DFT results

r²SCAN+rVV10 gives a (102)-oriented surface of monoclinic ordered SbTe$_{0.5}$Se$_{1.5}$ (P2$_{1}$/m) a surface energy of 0.3 J/m2.
DFT-PBEsol predicts that a (130)-oriented surface of orthorhombic CuHf$_{3}$InIr$_{2}$Sb$_{2}$ (Imm2) has a surface energy of 2.0 J/m2.
r²SCAN+rVV10 gives a ($\bar{1}$11)-oriented surface of triclinic Ag$_{7}$Hg$_{3}$LiSe$_{8}$Sn$_{4}$TcTe$_{8}$ (P1) a surface energy of 0.4 J/m2.
r²SCAN+rVV10 predicts that a (101)-oriented surface of tetragonal Al$_{2}$GeTe (I$\bar{4}$2d) (remark: may be polar) has a surface energy of 0.9 J/m2.
DFT (r2SCAN) gives the (0001) surface of Ti5PbC4 (P63/mmc) a surface energy of 1.2 J/m2.
DFT (r2SCAN) gives a (100)-oriented surface of monoclinic BiRhSb (P2$_{1}$/c) a surface energy of 0.8 J/m2.
r²SCAN+rVV10 predicts that a (210)-oriented surface of cubic ordered Hg$_{0.25}$Cd$_{0.75}$Te (P$\bar{4}$3m) has a surface energy of 0.4 J/m2.
DFT (r2SCAN) predicts that a (210)-oriented surface of orthorhombic Al$_{2}$DyLaO$_{6}$ (Pmn2$_{1}$) has a surface energy of 1.6 J/m2.
DFT (r2SCAN) predicts that a (102)-oriented surface of orthorhombic ordered In$_{1.5}$Al$_{0.5}$O$_{3}$ (Pnma) has a surface energy of 1.3 J/m2.
DFT (r2SCAN) predicts that a (0001)-oriented surface of trigonal Ge$_{4}$Y (P$\bar{3}$m1) has a surface energy of 0.5 J/m2.
DFT (r2SCAN) predicts that the (101) surface of Li2PdGeO4 (Pnnm) has a surface energy of 0.8 J/m2.
DFT (r2SCAN) gives a (11$\bar{2}$1)-oriented surface of trigonal Ga$_{2}$Ge$_{3}$O$_{14}$SnSr$_{3}$ (P321) (remark: may be polar) a surface energy of 1.3 J/m2.
r²SCAN+rVV10 predicts that a (210)-oriented surface of tetragonal CaPbS$_{2}$ (P4/mmm) has a surface energy of 0.6 J/m2.
r²SCAN+rVV10 gives a (111)-oriented surface of tetragonal GeRu$_{4}$SnZn$_{2}$ (P4/mmm) a surface energy of 2.1 J/m2.
r²SCAN+rVV10 gives a (100)-oriented surface of orthorhombic ordered Mg$_{0.75}$Cd$_{0.25}$S (Pmn2$_{1}$) a surface energy of 0.7 J/m2.
r²SCAN+rVV10 predicts that a (100)-oriented surface of orthorhombic ordered In$_{0.5}$Ga$_{0.5}$As (Pna2$_{1}$) has a surface energy of 0.7 J/m2.
DFT (r2SCAN) gives a (013)-oriented surface of orthorhombic AgCu$_{7}$ (Pmmm) a surface energy of 1.5 J/m2.
DFT (r2SCAN) gives the (010) surface of BaGeN2 (Cmce) a surface energy of 0.6 J/m2.
DFT (r2SCAN) gives a (010)-oriented surface of triclinic AgBi$_{2}$O$_{10}$TaTe$_{2}$ (P$\bar{1}$) a surface energy of 0.4 J/m2.
r²SCAN+rVV10 gives a (11$\bar{1}$)-oriented surface of monoclinic Ag$_{2}$In$_{2}$S$_{6}$Si (Cc) a surface energy of 0.5 J/m2.
DFT (r2SCAN) gives the (001) surface of B19 MoIr (Pmma) a surface energy of 2.6 J/m2.
DFT (r2SCAN) predicts that a (01$\bar{1}$5)-oriented surface of rhombohedral Hf$_{2}$LaN$_{4}$Sc (R$\bar{3}$m) has a surface energy of 1.5 J/m2.
DFT (r2SCAN) predicts that the (100) surface of Li4(BH4)(NH2)3 (I213) (remark: perhaps lowered by a distortion) has a surface energy of 0.6 J/m2.
r²SCAN+rVV10 gives a (001)-oriented surface of monoclinic B$_{7}$F$_{64}$GdSb$_{8}$ (Pm) a surface energy of 0.2 J/m2.
r²SCAN+rVV10 predicts that a (101)-oriented surface of orthorhombic K$_{2}$MgO$_{4}$Ti (Pca2$_{1}$) has a surface energy of 0.8 J/m2.
r²SCAN+rVV10 gives a (110)-oriented surface of chalcopyrite In$_{0.5}$Al$_{0.5}$As (I$\bar{4}$2d) a surface energy of 0.8 J/m2.
DFT (r2SCAN) gives a (013)-oriented surface of orthorhombic In$_{2}$Ir$_{2}$Sn (Pcca) (remark: perhaps lowered by a distortion) a surface energy of 1.3 J/m2.
DFT (r2SCAN) predicts that the (01-18) surface of Tb4Zr2N5 (R-3m) has a surface energy of 1.4 J/m2.
DFT (r2SCAN) predicts that a (110)-oriented surface of cubic BiO$_{3}$Rb$_{3}$ (P2$_{1}$3) has a surface energy of 0.3 J/m2.
r²SCAN+rVV10 gives a (111)-oriented surface of tetragonal BaCa$_{3}$Se$_{2}$Te$_{2}$ (P4/nmm) a surface energy of 0.5 J/m2.
DFT (r2SCAN) predicts that the (01-12) surface of Co4Al5Si (P3m1) has a surface energy of 2.0 J/m2.
DFT-PBEsol predicts that a (11$\bar{2}$2)-oriented surface of hexagonal OPb$_{3}$Zr$_{5}$ (P6$_{3}$/mcm) has a surface energy of 1.3 J/m2.